Simulation summary

## tetragonal TiNb2Ru3 (P4/mmm, No. 123)
HSE06 results
ΔE_f: -0.55 eV atom⁻¹

## tetragonal Ti2Ru3AgAl2 (I-4m2, No. 119)
PET-MAD-S 1.6 (machine-learned potential) results
bulk modulus K: 178 GPa